PBE0-D3(BJ)/SMD//B3LYP-D4 run on aqueous reaction HF + H3FO6Si4 (SMILES F[Si]12O[SiH]3O[SiH](O[SiH](O3)O1)O2) → H4F2O6Si4 (SMILES O[SiH]1O[SiH]2O[SiH](O1)O[Si](F)(F)O2), undissociated molecules at 1 mol/L in pure water, no explicit solvent (remark: checked against only a few measurements; the continuum hydrates HF too weakly) finished: ΔrG(25 °C) = -82.3 kJ mol⁻¹